First-principles data

Crystal & System & Method & Remark & Intrinsic coercive field from the path's steepest slope (forward) [MV/cm] & Intrinsic coercive field from the path's steepest slope (backward) [MV/cm] \\
\hline
polar orthorhombic (Pca21) ZrO2 with Lu on 6.25% of the cation sites and compensating vacancies on 1.56% of the O sites & (001) film at 0% biaxial strain, one quasi-random Zr30Lu2O63 cell, uniform polarization reversal through the tetragonal structure & DFT (PBEsol) & the same calculation in r2SCAN+rVV10 missed its lab check; real films switch at far lower fields & 8.0 & 6.7 \\
wurtzite AlN with Y on 8.33% of the cation sites & (0001) film at +2% biaxial strain, one quasi-random Al44Y4N48 cell, uniform polarization reversal through the layered hexagonal structure & r2SCAN+rVV10 & this method missed its lab check; real films switch at far lower fields & 27.2 & 27.1 \\
ferroelectric orthorhombic ZrO2 (space group Pca21) with 1.56% of the anion sites occupied by S & stress-free, Zr32O63S cell, uniform polarization reversal through the tetragonal structure & DFT (PBEsol) & the same calculation in r2SCAN+rVV10 missed its lab check; probably an upper bound; real films switch at far lower fields & 11.0 & 11.0 \\
wurtzite AlN with Mg on 12.5% of the cation sites and Zr on 12.5% of the cation sites, with the dopants filling whole columns along c & stress-free, Al36Mg6Zr6N48 cell, uniform polarization reversal through the layered hexagonal structure & DFT (PBEsol) & the same calculation in r2SCAN+rVV10 missed its lab check; real films switch at far lower fields & 18.1 & 17.5 \\
polar orthorhombic (Pca21) HfO2 with Sr on 6.25% of the cation sites and W on 6.25% of the cation sites & stress-free, one quasi-random Hf28Sr2W2O64 cell, uniform polarization reversal through the tetragonal structure & DFT (PBEsol) & the same calculation in r2SCAN+rVV10 missed its lab check; real films switch at far lower fields & 8.6 & 10.6 \\
polar orthorhombic (Pca21) ZrO2 with Zn on 3.12% of the cation sites and Mo on 3.12% of the cation sites & stress-free, one quasi-random Zr30ZnMoO64 cell, uniform polarization reversal with the polar and spacer layers swapping roles & r2SCAN meta-GGA & the same calculation in r2SCAN+rVV10 missed its lab check; another path to the same state is lower; real films switch at far lower fields & 9.6 & 9.1 \\
polar orthorhombic (Pca21) ZrO2 with Mg on 6.25% of the cation sites and Nb on 12.5% of the cation sites & stress-free, one quasi-random Zr26Nb4Mg2O64 cell, uniform polarization reversal through the tetragonal structure & r2SCAN meta-GGA & the same calculation in r2SCAN+rVV10 missed its lab check; real films switch at far lower fields & 6.2 & 8.9 \\
cerium-doped HfO2 in the polar Pca2_1 phase, Ce on 12.5% of cation sites & (001) film at -2% biaxial strain, one quasi-random Hf28Ce4O64 cell, uniform polarization reversal through the tetragonal structure & r2SCAN meta-GGA & the same calculation in r2SCAN+rVV10 missed its lab check; real films switch at far lower fields & 14.7 & 14.0 \\
polar o-phase HfO2 (Pca2_1) doped with Sr on 3.12% of cation sites, with 1.56% of the O sites vacant for charge compensation and a further 1.56% vacant uncompensated & stress-free, one quasi-random Hf31SrO62 cell, uniform polarization reversal with the polar and spacer layers swapping roles & DFT (PBEsol) & the same calculation in r2SCAN+rVV10 missed its lab check; another path to the same state is lower; real films switch at far lower fields & 15.9 & 13.6 \\
polar orthorhombic (Pca21) HfO2 with Sr on 6.25% of the cation sites and Ta on 12.5% of the cation sites & stress-free, one quasi-random Hf26Ta4Sr2O64 cell, uniform polarization reversal with oxygen crossing the cation planes, through Pbcm & r2SCAN+rVV10 & this method missed its lab check; real films switch at far lower fields & 19.2 & 15.5 \\
wz-GaN:Mg,Ti with 16.7% Mg and 16.7% Ti as percentages of all cation sites & (0001) film at 0% biaxial strain, one quasi-random Ga32Mg8Ti8N48 cell, uniform polarization reversal through the layered hexagonal structure & r2SCAN meta-GGA & the same calculation in r2SCAN+rVV10 missed its lab check; real films switch at far lower fields & 28.8 & 28.8 \\
polar orthorhombic (Pca21) Hf0.25Zr0.75O2 with Y on 12.5% of the cation sites and compensating vacancies on 3.12% of the O sites & stress-free, one quasi-random Zr21Hf7Y4O62 cell, uniform polarization reversal through the tetragonal structure & r2SCAN+rVV10 & this method missed its lab check; a more distorted form of the stress-free polar phase is lower; real films switch at far lower fields & 7.5 & 7.5 \\
Pca2₁ Hf0.5Zr0.5O2 & (101) film at -1% biaxial strain, one quasi-random Hf16Zr16O64 cell, uniform polarization reversal through the tetragonal structure & r2SCAN+rVV10 & this method missed its lab check; real films switch at far lower fields & 15.0 & 15.2 \\
wurtzite GaN with In on 8.33% of the cation sites & (0001) film at -1% biaxial strain, one quasi-random Ga44In4N48 cell, uniform polarization reversal through the layered hexagonal structure & DFT-LDA & the same calculation in r2SCAN+rVV10 missed its lab check; real films switch at far lower fields & 49.8 & 49.8 \\
wz-Al0.67Sc0.33N:Ca,Ti with 8.33% Ca and 8.33% Ti as percentages of all cation sites & stress-free, one quasi-random Al24Sc16Ti4Ca4N48 cell, uniform polarization reversal through the layered hexagonal structure & r2SCAN+rVV10 & this method missed its lab check; real films switch at far lower fields & 8.4 & 6.5 \\
wz-GaN:Mg,Ti with 8.33% Mg and 8.33% Ti as percentages of all cation sites & (0001) film at -2% biaxial strain, one quasi-random Ga40Mg4Ti4N48 cell, uniform polarization reversal through the layered hexagonal structure & r2SCAN meta-GGA & the same calculation in r2SCAN+rVV10 missed its lab check; real films switch at far lower fields & 44.1 & 42.1 \\
polar orthorhombic (Pca21) ZrO2 with Al on 6.25% of the cation sites and W on 3.12% of the cation sites & stress-free, one quasi-random Zr29Al2WO64 cell, uniform polarization reversal through the tetragonal structure & r2SCAN+rVV10 & this method missed its lab check; the tetragonal structure is distorted; real films switch at far lower fields & 9.0 & 6.1 \\
HfO2:Eu (Pca2₁, 6.25% cation-site substitution, 1.56% of O sites vacant for charge balance) & stress-free, one quasi-random Hf30Eu2O63 cell, uniform polarization reversal through the tetragonal structure & r2SCAN+rVV10 & this method missed its lab check; the tetragonal structure is distorted; real films switch at far lower fields & 16.1 & 11.6 \\
polar orthorhombic (Pca21) HfO2 with Sr on 3.12% of the cation sites, compensating vacancies on 1.56% of the O sites and uncompensated vacancies on 3.12% of the O sites & stress-free, one quasi-random Hf31SrO61 cell, uniform polarization reversal with the polar and spacer layers swapping roles & r2SCAN meta-GGA & the same calculation in r2SCAN+rVV10 missed its lab check; real films switch at far lower fields & 15.5 & 10.5 \\
wurtzite AlN with Ca on 16.7% of the cation sites and Ti on 16.7% of the cation sites & (0001) film at -1% biaxial strain, one quasi-random Al32Ca8Ti8N48 cell, uniform polarization reversal through the layered hexagonal structure & DFT (PBEsol) & the same calculation in r2SCAN+rVV10 missed its lab check; real films switch at far lower fields & 32.9 & 31.5 \\
polar orthorhombic HfO2 (No. 29) with 3.12% of the anions replaced by N and 1.56% of the O sites vacant to balance charge & (111) film at 0% biaxial strain, Hf32O61N2 cell, uniform polarization reversal through the tetragonal structure & r2SCAN meta-GGA & the same calculation in r2SCAN+rVV10 missed its lab check; real films switch at far lower fields & 17.0 & 14.2 \\
polar orthorhombic (Pca21) Hf0.5Zr0.5O2 with Ba on 3.12% of the cation sites and compensating vacancies on 1.56% of the O sites & (001) film at +2% biaxial strain, one quasi-random Zr16Hf15BaO63 cell, uniform polarization reversal with the polar and spacer layers swapping roles & DFT (PBEsol) & the same calculation in r2SCAN+rVV10 missed its lab check; real films switch at far lower fields & 16.7 & 17.2 \\
polar orthorhombic (Pca21) HfO2 with Si on 3.12% of the cation sites and Ti on 3.12% of the cation sites & stress-free, one quasi-random Hf30SiTiO64 cell, uniform polarization reversal through the tetragonal structure & DFT (PBEsol) & the same calculation in r2SCAN+rVV10 missed its lab check; the tetragonal structure is distorted; real films switch at far lower fields & 10.2 & 14.0 \\
silicon-doped Hf0.75Zr0.25O2 in the polar Pca2_1 phase, Si on 3.12% of cation sites & stress-free, one quasi-random Hf23Zr8SiO64 cell, uniform polarization reversal with the polar and spacer layers swapping roles & DFT-LDA & the same calculation in r2SCAN+rVV10 missed its lab check; another path to the same state is lower; real films switch at far lower fields & 18.1 & 18.2 \\